Computed values

Compound	Symmetry	System	Functional	Remark	Result
PtSi	Cmcm	-	r2SCAN	-	root-mean-square Fermi velocity 0.67 ×10⁶ m/s; logarithmic average phonon frequency ω_log 14 meV; α²F(ω)/ω-weighted RMS phonon energy 24 meV; electron-phonon coupling constant λ times mean square phonon energy 270 meV²; phonon energy ħω where cumulative λ(ω) reaches λ/2 12 meV; phonon cutoff energy 54 meV
tetragonal In₂Te₃ (indium telluride)	#109	-	r2SCAN+SOC	-	thermopower S (undoped, T = 900 K) -102 μV K⁻¹
CaAl4O7	C2/c	-	r2SCAN	-	Ca RMS displacement per axis at 0 K 0.046 angstrom; Al RMS displacement per axis at 0 K 0.043 angstrom; O RMS displacement per axis at 0 K 0.055 angstrom
KCaP3O9	P-6c2	-	r2SCAN	without LO-TO splitting	ω_max(Γ) 1336 1/cm
CaCrF4	I4/mcm	-	r2SCAN+U	-	c_v at 298 K 0.763 J/(g K)
monoclinic Sr₂IrNbO₆ (strontium iridium niobium oxide)	#12	hole transport	HSE06+SOC	-	maximum power factor per unit relaxation time (PF/τ) at 300 K 20 ×10¹⁰ W/(m K² s); maximum power factor per unit relaxation time (PF/τ) at 600 K 35 ×10¹⁰ W/(m K² s); maximum power factor per unit relaxation time (PF/τ) at 900 K 42 ×10¹⁰ W/(m K² s)
monoclinic Sr₂Zr₃O₈ (strontium zirconium oxide)	#12	calculated at 300 K	r2SCAN	-	median phonon MFP for thermal transport 55 nm; median v_g of heat-carrying phonons 3.0 km/s; median τ_ph (heat carriers) 16 ps
monoclinic SrCu(SeO₃)₂	#15	-	r2SCAN and HSE06	-	ε_s 7
monoclinic Na₂MgSiO₄	#7	calculated at 300 K	r2SCAN	-	κ_L along a 5.7 W/m-K; LTC along the b-axis 5.0 W/m-K; phonon thermal conductivity parallel to c 6.7 W/m-K
trigonal LaMgAuP₂ (lanthanum magnesium gold phosphide)	#156	-	r2SCAN	-	energy above the convex hull 0.0 meV/atom; cohesive energy per atom 4.24 eV/atom; volumetric mass density 6.44 g cm⁻³; formation enthalpy with spin-orbit coupling -1.074 eV/atom
monoclinic Ba₂SiTe₂Se₂	#11	-	r2SCAN+rVV10	-	c_v at 298 K 0.231 J/(g K)
trigonal In₂Te (indium telluride)	#164	-	PBEsol+SOC	-	plasma energy ħω_p 5.1 eV; root-mean-square Fermi velocity 0.95 ×10⁶ m/s; logarithmic average phonon frequency ω_log 6.6 meV; α²F(ω)/ω-weighted RMS phonon energy 8.5 meV; electron-phonon coupling constant λ times mean square phonon energy 44 meV²; phonon energy ħω where cumulative λ(ω) reaches λ/2 7.2 meV
orthorhombic Ca₃GeO	#62	-	r2SCAN	-	Ca RMS displacement per axis at 298 K 0.109 angstrom; Ge RMS displacement per axis at 298 K 0.095 angstrom; O RMS displacement per axis at 298 K 0.080 angstrom
CuInZrSe2S	Cmcm	-	r2SCAN+SOC	The undoped crystal's own electrons and holes change the coefficient by 10 μV/K or more up to 10¹⁸ per cm³ at 600 K and up to 10¹⁹ at 900 K, and the second set's often at heavier doping and lower temperature too. Those values hang on the gap, and on giving electrons and holes the same relaxation time. r2SCAN usually makes a gap too narrow. HSE06 gives these bands a gap of 0.79 eV	Seebeck coefficient along c at zero doping and T = 300 K 394 μV K⁻¹; Seebeck coefficient along c at zero doping and T = 600 K 359 μV K⁻¹; Seebeck coefficient along c at zero doping and T = 900 K 310 μV K⁻¹
orthorhombic SrBiO₂Cl	#63	calculated at 600 K	r2SCAN	-	lattice thermal conductivity κ_L of an individual 100 nm crystallite along the a axis 1.5 W/m-K; phonon thermal conductivity in the b direction inside one 100 nm grain 0.45 W/m-K; lattice thermal conductivity along the c axis within a single 100 nm grain 2.4 W/m-K
trigonal Bi₄MgTe₇ (bismuth magnesium telluride)	#164	calculated at 300 K	r2SCAN+rVV10	-	lattice thermal conductivity κ_L of an individual 100 nm crystallite along the a axis 1.4 W/m-K; phonon thermal conductivity in the b direction inside one 100 nm grain 1.4 W/m-K; lattice thermal conductivity along the c axis within a single 100 nm grain 0.28 W/m-K